Computed values

- a-SiO2 slab with 4.1 surface OH per nm², reaction O-H* + SiH3Me → O-SiH2Me* + H2 (SiH3Me = methylsilane), 1.45 nm² cell: r2SCAN+rVV10 (remark: not checked against measurements; one patch of a glass that a learned potential made; the slab has a lower form) reaction energy (from the separated reactants to the adsorbed products) -1.14 eV, reaction energy (from the separated reactants to the separated products) -1.10 eV, desorption energy of the gaseous product 0.04 eV
- BH2OC(CF3)(CHC(CF3)(O))_ad → hfac_ad + BH2_ad at the rhodium (111) surface, hfac: hexafluoroacetylacetonate: rev-vdW-DF2 (remark: not checked against measurements; a bond is so stretched that an adsorbate may be little more than its pieces) reaction energy (each species adsorbed separately) 0.21 eV
- dissociation of adsorbed CH3CO into adsorbed CH3C and O on Ru(0001): r2SCAN+rVV10//rev-vdW-DF2 (remark: not checked against measurements) reaction energy (each species adsorbed separately) -1.37 eV
- dissociation of adsorbed CHCHCHCHC into adsorbed CCHCHCHC and H on Ir(111): r2SCAN+rVV10//rev-vdW-DF2 (remark: not checked against measurements) reaction energy (each species adsorbed separately) -0.21 eV
- bare Si(100), with buckled dimers (p(2×2)), reaction SnCl4 → SnCl3* + Cl*, 1.18 nm² cell: optB88-vdW//r2SCAN+rVV10 (remark: not checked against measurements) reaction energy (from the separated reactants to the adsorbed products) -3.43 eV
- decomposition of adsorbed CCHCHC to adsorbed CHCHC and adsorbed atomic carbon over the Si-terminated (021) surface of C49-phase TiSi2 (lattice constants a < c < b): optB88-vdW//rev-vdW-DF2 (remark: not checked against measurements) reaction energy (each species adsorbed separately) -0.51 eV
- elementary step cyclo[C(CC)CCH(O)CCHCH]* → cyclo[CCCH(O)CCHCH]* + C2* over Mo(111): RPBE//rev-vdW-DF2 (remark: not checked against measurements) reaction energy (each species adsorbed separately) 0.03 eV
- bare tungsten(110), reaction HfCl4 → HfCl3* + Cl* at a full inhibitor layer of N,N-dimethylaniline (bound by PhNMe2 → C8H10N* + ½ H2; 2.0 per nm²), less one molecule per cell,, 1.48 nm² cell: optB88-vdW//r2SCAN+rVV10 (remark: not checked against measurements) reaction energy (from the separated reactants to the adsorbed products) -2.91 eV
- *CHCHN → *CCHN + *H on the Al/Ni-terminated NiAl(110) facet: optB88-vdW//rev-vdW-DF2 (remark: not checked against measurements) reaction energy (each species adsorbed separately) 0.54 eV
- the reaction CH3NCH2* → CH3NCH* + H* on Mo/N-terminated β-Mo2N(001): r2SCAN+rVV10//rev-vdW-DF2 (remark: not checked against measurements) reaction energy (each species adsorbed separately) -0.01 eV
- reaction W(C6H6)* → W(cyclo[CCHCHCHCHCH])* + H* on Si-terminated tetragonal WSi2(112): RPBE//rev-vdW-DF2 (remark: this method puts whole depositions too far uphill) reaction energy (each species adsorbed separately) -0.25 eV
- the reaction NiCl* + H* → Ni* + HCl* on Ni/Si-terminated NiSi(111): RPBE//rev-vdW-DF2 (remark: this method puts whole depositions too far uphill) reaction energy (each species adsorbed separately) 1.60 eV